| Crystal | Case | Theory | Remark | Solute-induced increase in specific grain boundary resistance [fΩ m²] | Specific resistance [fΩ m²] | Average reflection probability R for electrons incident from the (3 -4 0) grain [%] | Average reflection probability R for electrons incident from the (2 -11 10) grain [%] | Landauer–Büttiker conductance per unit area [×10¹⁵ S/m²] |
|---|---|---|---|---|---|---|---|---|
| fcc Rh bicrystal with an asymmetric 52.2° Σ75 boundary (3 -4 0)∥(2 -11 10) and interstitial O at the boundary | site ranked 116 of 164 by stability with a machine-learned interatomic potential (1 = most stable), 0.92 solute atoms/nm² | PBEsol + Landauer transport | the same calculation in r2SCAN missed its lab check on pure metals' clean boundaries | 0.037 | 0.460 | 51.8 | 51.3 | 1.121 |